When gaseous Zn(iBu) (name: isobutylzinc) is calculated with binary-encounter-Bethe (BEB) theory on G0W0 levels//ωB97X-D3(BJ) (remark: not checked against measurements), the total electron-impact ionization cross section at 50 eV is 14.5 Å², the total electron-impact ionization cross section at 70 eV is 15.3 Å², the total electron-impact ionization cross section at 100 eV is 14.9 Å², the total electron-impact ionization cross section at 200 eV is 12.1 Å², the total electron-impact ionization cross section at 500 eV is 7.44 Å² and the total electron-impact ionization cross section at 1000 eV is 4.65 Å².

We ran binary-encounter-Bethe (BEB) theory on G0W0 levels//ωB97X-D3(BJ) on gaseous Fe(chd)(CO)2 (name: dicarbonyl(1,3-cyclohexadiene)iron) (remark: not checked against measurements; a ground state's spin is unsure) and found that its total electron-impact ionization cross section at 50 eV is 23.5 Å², its total electron-impact ionization cross section at 70 eV is 25.5 Å², its total electron-impact ionization cross section at 100 eV is 25.5 Å², its total electron-impact ionization cross section at 200 eV is 21.3 Å², its total electron-impact ionization cross section at 500 eV is 13.1 Å² and its total electron-impact ionization cross section at 1000 eV is 8.10 Å².

When gaseous SnMeEt (name: ethyl(methyl)tin) is calculated with binary-encounter-Bethe (BEB) theory on G0W0 levels//ωB97X-D3(BJ) (remark: not checked against measurements), the total electron-impact ionization cross section at 50 eV is 14.3 Å², the total electron-impact ionization cross section at 70 eV is 14.5 Å², the total electron-impact ionization cross section at 100 eV is 13.6 Å², the total electron-impact ionization cross section at 200 eV is 10.2 Å², the total electron-impact ionization cross section at 500 eV is 5.75 Å² and the total electron-impact ionization cross section at 1000 eV is 3.43 Å².

We ran binary-encounter-Bethe (BEB) theory on G0W0 levels//ωB97X-D3(BJ) on gaseous In(allyl)Me (name: (allyl)(methyl)indium) (remark: not checked against measurements) and found that its total electron-impact ionization cross section at 50 eV is 16.1 Å², its total electron-impact ionization cross section at 70 eV is 16.8 Å², its total electron-impact ionization cross section at 100 eV is 16.1 Å², its total electron-impact ionization cross section at 200 eV is 12.7 Å², its total electron-impact ionization cross section at 500 eV is 7.53 Å² and its total electron-impact ionization cross section at 1000 eV is 4.60 Å².

When gaseous ReS (name: rhenium monosulfide) is calculated with binary-encounter-Bethe (BEB) theory on G0W0 levels//ωB97X-D3(BJ) (remark: not checked against measurements; a ground state's spin is unsure), the total electron-impact ionization cross section at 50 eV is 11.1 Å², the total electron-impact ionization cross section at 70 eV is 11.0 Å², the total electron-impact ionization cross section at 100 eV is 10.3 Å², the total electron-impact ionization cross section at 200 eV is 7.75 Å², the total electron-impact ionization cross section at 500 eV is 4.39 Å² and the total electron-impact ionization cross section at 1000 eV is 2.62 Å².

When gaseous TaCl2(NMe2) (name: dichloro(dimethylamido)tantalum) is calculated with binary-encounter-Bethe (BEB) theory on G0W0 levels//ωB97X-D3(BJ) (remark: not checked against measurements; a ground state's spin is unsure; spin-contaminated), the total electron-impact ionization cross section at 50 eV is 20.3 Å², the total electron-impact ionization cross section at 70 eV is 21.0 Å², the total electron-impact ionization cross section at 100 eV is 20.1 Å², the total electron-impact ionization cross section at 200 eV is 15.6 Å², the total electron-impact ionization cross section at 500 eV is 8.98 Å² and the total electron-impact ionization cross section at 1000 eV is 5.40 Å².

We ran binary-encounter-Bethe (BEB) theory on G0W0 levels//ωB97X-D3(BJ) on gaseous Mo(CO)5(py) (name: pentacarbonyl(pyridine)molybdenum) (remark: not checked against measurements) and found that its total electron-impact ionization cross section at 50 eV is 32.2 Å², its total electron-impact ionization cross section at 70 eV is 34.8 Å², its total electron-impact ionization cross section at 100 eV is 34.6 Å², its total electron-impact ionization cross section at 200 eV is 28.4 Å², its total electron-impact ionization cross section at 500 eV is 17.2 Å² and its total electron-impact ionization cross section at 1000 eV is 10.5 Å².